Computed values

[PET-OMat-S (machine-learned potential)] Ti2Zr2C3 [#12]: volume = 13.4 Å^3/atom
[HSE06+D3(BJ)] C6H5I2N [#19], +2% isotropic strain within the (010) plane: calculated direct band gap = 3.818 eV, hole effective mass mh* harmonically averaged over directions = 3.461 m_0
[PBEsol] SnTi2PbO6 [#225]: volume = 12.0 Å^3/atom
[MS-B86bl] Cu2UAs2 [#164]: formation energy per atom = -0.30 eV per atom
[RS-DDH] 4H-germanium carbide, uniaxial strain ε = -1.5% along [0001]: calculated energy band gap = 2.97 eV
[LDA] Co2BaSi [#194]: magnetic moment = 0.28 μB/atom
[r2SCAN] YLu5Ru4Ni2 [I4/mmm], at 4.5 GPa: cell length a = 4.666 Å, unit-cell edge length c = 19.39 Å, ρ = 11.69 g/cc, average nearest-neighbour interatomic distance = 2.816 Å, shortest Lu nearest-neighbour distance = 2.793 Å, distance from Lu to its farthest first-shell neighbor = 3.299 Å
[PET-OMAD-S (machine-learned potential)] PtNa2C6N6 [#162], +0.5% isotropic strain within the (0001) plane: volume = 17.4 Å^3/atom
[r2SCAN] Pt2Co [#141], FM state: volume = 14.1 Å^3/atom
[r2SCANh] KGaBr6 [P1], -2% uniaxial strain along [001]: calculated direct band gap = 3.225 eV
[PBEsol] AlGaAs2 [#8]: hole effective mass mh* harmonically averaged over directions = 0.181 m_0
[PBEsol] Nb6Mg3O11 [#164], -2.25% isotropic strain within the (0001) plane: strain energy = 14.46 meV atom⁻¹, average in-plane normal stress (+ tensile, − compressive) = -8.618 GPa
[LDA] Zr3SSe2Te3 [#156]: density of states within about 0.2 eV of the Fermi energy = 0.240 states/eV per atom
[HSE06] Pb7S5Se2 [#12], +1.5% isotropic strain within the (001) plane: calculated energy band gap = 0.73 eV
[LDA] Re3Se2Te4 [P-6m2] (remark: doubtful: it includes the strain energy of another functional's geometry): formation energy per atom = 0.13 eV per atom
[rev-vdW-DF2] NbMo2S3Se3 [P3m1], -0.5% uniaxial strain along [1-100]: calculated energy band gap = 0.00 eV
[PET-OMat-S (machine-learned potential)] Al4Co5 [#139]: formation energy per atom = -0.28 eV per atom
[BEEF-vdW] Rh3CuZn4 [Cmcm]: density of states within about 0.4 eV of the Fermi energy = 0.319 states/eV per atom
[PBEsol] Zn3La5 [#193]: calculated energy band gap = 0.00 eV
[rSCAN] WZ aluminium arsenide, uniaxial strain ε = +1% along [0001]: effective mass of electrons = 0.30 m_0 [expt.: unstrained AlAs (zincblende, F-43m): electron mass = 0.35 m_e (300 K)]
[mBJ] NaSeO2F [#11]: calculated direct band gap = 5.349 eV
[HSE12] Cr2S3Se [P3m1], +1% biaxial strain in the (0001) plane, other dimensions held: calculated direct band gap = 0.798 eV
[HSE06] Pb4SSeTe2 [#10]: relative energy E_rel (reference: Cmmm ordering) = -42.16 meV atom⁻¹
[PBEsol] FeNb2Ga2 [P4/mbm]: volume = 15.3 Å^3/atom